Simulation summary

fcc Cu Σ5(210)[001] STGB (Ag on a host site at the boundary), uniaxial tensile strain along the GB normal at 0 K with fixed transverse dimensions, one silver atom per 0.14 nm² of GB, bicrystal of 30 sites, 3.6 Å wide at its narrowest, 12 Å between GBs, strain measured from the undoped bicrystal's length | DFT (r2SCAN) (remark: not fully relaxed) | largest void radius r_void to the nearest atomic center at ε = 21%: 2.8 Å | maximum interatomic lateral slip at 21% strain: 1.2 Å